DFT results

1. Y4Zr4Pb3Sb (I4mm): DFT (r2SCAN) average DOS within approximately ±0.4 eV of the Fermi level 0.713 states/eV per atom, Γ-point frequency of the computational cell's topmost phonon branch 215.5 cm-1
2. Au1 Mo1 Zr2 (P4/mmm, #123), +1.5% [100]/[001] shear strain: PET-MAD-S 1.6 (machine-learned potential) total energy per atom referenced to zero strain 0.741 meV atom⁻¹, τ_shear 0.764 GPa
3. K2CdSnS4 (I-4): hybrid DFT (HSE06) calculated band gap 2.90 eV [expt.: K2CdSnS4 (monoclinic): band gap = 2.2 eV]
4. Ba1 Cu1 Ge2 Pt1 (I-4m2, #119): HSE03+SOC average DOS within approximately ±0.2 eV of the Fermi level 0.490 states/eV per atom
5. Cd4 S2 Se1 Te1 (R3m, #160), +1.5% strain applied along the [1-100] axis: DFT (PBEsol) (remark: without LO-TO splitting) top zone-centre optical mode 284 cm-1
6. hexagonal delafossite YCuO2: GW (G0W0@r2SCAN) calculated smallest direct gap 3.737 eV
7. SrYAuSeTe2 (Cmcm): DFT (PBEsol) (remark: doubtful) average electron effective mass 0.55 m_0
8. Ge1 Nb2 Si1 Ta2 (P4mm, #99): SCAN average DOS within approximately ±0.2 eV of the Fermi level 0.481 states/eV per atom